Within BEEF-vdW, Tl2Cu9Se6 in P422 (compare: mixture) is found to have an E_f (BEEF-vdW) of -0.147 eV atom⁻¹, a formation energy uncertainty from the BEEF-vdW ensemble of 0.072 eV atom⁻¹, an ensemble spread of the energy of decomposition into competing phases of 25 meV atom⁻¹ and a share of ensemble functionals that energetically favor it over the mixture of competing phases of 8 %.
Within BEEF-vdW, ScTe5 in Cmcm (compare: mixture) is found to have an E_f (BEEF-vdW) of -0.461 eV atom⁻¹, a formation energy uncertainty from the BEEF-vdW ensemble of 0.100 eV atom⁻¹, an ensemble spread of the energy of decomposition into competing phases of 63 meV atom⁻¹ and a share of ensemble functionals that energetically favor it over the mixture of competing phases of 24 %.
Sc3TiAs4 in Pm-3m (compare: mixture) was studied in BEEF-vdW, where its E_f (BEEF-vdW) equals -1.176 eV atom⁻¹, its formation energy uncertainty from the BEEF-vdW ensemble equals 0.186 eV atom⁻¹, its ensemble spread of the energy of decomposition into competing phases equals 8 meV atom⁻¹ and its share of ensemble functionals that energetically favor it over the mixture of competing phases equals 0.0 %.
Within BEEF-vdW, ThNH in R-3m (compare: structure) is found to have an E_f (BEEF-vdW) of -1.233 eV atom⁻¹, a formation energy uncertainty from the BEEF-vdW ensemble of 0.203 eV atom⁻¹, a standard deviation σ of ΔE vs. the lower-energy crystal structure in the trial report of 16 meV atom⁻¹ and a proportion of the ensemble in which it is energetically favoured over the lower-lying structure from its trial report of 13 %.